According to DFT-PBEsol, Ta3NbO10 (Pmm2) has an orientationally averaged effective hole mass (harmonic average) of 1.783 m0.

At the DFT-r2SCAN level, LiPbI$_3$ (Pm$\bar{3}$m) shows an orientationally averaged effective hole mass (harmonic average) of 0.150 m0.